DFT results

formula, space group, system, lab value, method, remark, result
cubic double perovskite strontium aluminum tantalate, -, -, -, DD-RSH-CAM, -, onset energy of strong light absorption (abs. coeff. 10/μm) 7.052 eV; spectral reflectance at 589 nm 9.856 %; refractive index n (λ = 589 nm) 1.915; imaginary part of the refractive index at 589 nm 0.000; refractive index n (λ = 193 nm) 2.346; imaginary part of the refractive index at 193 nm 0.004
B2 plutonium monosulfide, -, -, PuS (Fm-3m): bulk modulus 119 GPa, r²SCAN, -, K_0 90 GPa
C₂₆H₁₀N₄O₄, "P1̄, triclinic", -, -, r2SCAN+rVV10, doubtful, electron effective mass 1.04 m_e
TaHf7N4, P3m1, -, -, PET-OMat-S (machine-learned potential), -, mean atomic volume 15.3 Å³/atom
NbPtS₃Se, "P3m1, trigonal", -, -, r2SCAN+rVV10, -, electronic density of states near the Fermi level (within about 0.2 eV) 0.382 states/eV per atom
Pd₃Au₂Ga₂, "C2/m, monoclinic", -, -, r²SCAN, -, K_0 120 GPa
BaCoO₂, "Cmme, orthorhombic", under biaxial strain of -1.5% in the (010) plane, -, HSE, -, largest local magnetic moment (spin contribution) 2.599 μ_B
LuGa₂Al₂, "I4/mmm, tetragonal", -, -, HSE, doubtful: it includes the strain energy of another functional's geometry, formation energy -0.33 eV/atom
Ge₂HgS₂Te, "P3̄m1, trigonal", -, -, MACE-MPA-0 (machine-learned potential), -, wavenumber of the lowest-lying optical phonon at the Brillouin zone centre (negative if imaginary) -49.49 cm⁻¹
TiZnCd2, P4/mmm, on the lattice of TiZnIn2, -, optB86b-vdW, -, electronic density of states near the Fermi level (within about 0.2 eV) 0.985 states/eV per atom; mean Fermi speed 3.046 10⁵ m/s; largest local magnetic moment (spin contribution) 0.000 μ_B
Ti3MoAl2, P4/mmm, at 8 GPa, -, r²SCAN, -, relative volume variation -5.266 %
Rb₂TeCl₄Br₂, "I4/mmm, tetragonal", -, -, GLLB-SC, -, directional harmonic mean hole mass ⟨1/m_h*⟩⁻¹ 1.546 m_e
Pb₃GeS₄, "Pmn2₁, orthorhombic", -, -, GGA-PBEsol, -, theoretical bandgap 0.66 eV
Sr2HfTiO6, Fm-3m, at 10 GPa, -, GGA-PBEsol, -, mean atomic volume 12.2 Å³/atom
CuInSb, "I4mm, tetragonal", -, -, LDA, -, electronic density of states near the Fermi level (within about 0.2 eV) 0.402 states/eV per atom; mean Fermi speed 9.173 10⁵ m/s
CsBrF₆ (cesium hexafluorobromate), "R3̄m, rhombohedral", -3% strain applied along the [0001] axis, -, GGA-PBEsol, doubtful, directional harmonic mean hole mass ⟨1/m_h*⟩⁻¹ 6.558 m_e
ScNi7O12, Im-3, -, -, GGA-PBEsol, -, electronic density of states near the Fermi level (within about 0.4 eV) 0.698 states/eV per atom; largest local magnetic moment (spin contribution) 0.013 μ_B
InCdSb, R3m, -, -, PET-OMAD-S (machine-learned potential), -, shear modulus (VRH average) 8.07 GPa; Young's modulus E in the Hill approximation 22.77 GPa; stiffness matrix element C11 52.51 GPa; stiffness matrix element C12 43.10 GPa; stiffness matrix element C13 35.11 GPa; stiffness matrix element C33 52.14 GPa
Pd8Al, I4/mmm, at 3 GPa, -, MACE-MPA-0 (machine-learned potential), -, mean atomic volume 14.9 Å³/atom
Sc₂Ti₂PSb, "I4mm, tetragonal", -, -, vdW-DF3-opt2, -, electronic density of states near the Fermi level (within about 0.2 eV) 1.062 states/eV per atom
K₄Cd₄As₂BiSb, "I4mm, tetragonal", -, -, r²SCAN, -, electron effective mass 0.19 m_e
C2H6Hg, P21/c, at 1 GPa, -, rVV10, doubtful, directional harmonic mean hole mass ⟨1/m_h*⟩⁻¹ 1.757 m_e
PbGa₂, "I4/mmm, tetragonal", -, -, GGA-PBEsol, -, K_0 53 GPa
Ca₂Ni₃CuGaSi, "P3m1, trigonal", -, -, MACE-MPA-0 (machine-learned potential), -, K_0 68 GPa
CsHg₂TlTe₄, "I222, orthorhombic", -, -, GGA-PBEsol, -, formation energy -0.31 eV/atom
In₂B₂Al₃Sb₇, "R3m, rhombohedral", -, -, LDA, -, theoretical bandgap 0.00 eV
Hf₂Ta₂Se₇Te, "Pm, monoclinic", -, -, rev-vdW-DF2, -, formation energy -0.96 eV/atom
Si₅GeSn₄, "R3m, rhombohedral", -, -, LDA, -, electronic density of states near the Fermi level (within about 0.2 eV) 0.027 states/eV per atom
Cr₃Ge, "Fm3̄m, cubic", -, "Cr3Ge (cubic, Pm-3n): density 7.28 g/cm³", GGA-PBEsol, -, mass per unit volume 7.968 g cm⁻³; average nearest-neighbour interatomic distance 2.492 Å; lattice constant a 5.755 Å; mean bond length between the Cr site and its 12 nearest neighbours 2.620 Å
Ti₄CoCu₈Al₃, "P4/mmm, tetragonal", under biaxial strain of +1.6% in the (001) plane, -, PET-OMat-S (machine-learned potential), -, mean atomic volume 13.7 Å³/atom
K₂AgAuO₂, "C2/m, monoclinic", -, -, r²SCAN, -, formation energy -0.89 eV/atom
Hf₄GaO₈, "F4̄3m, cubic", -, -, HSE, -, electronic density of states near the Fermi level (within about 0.4 eV) 0.204 states/eV per atom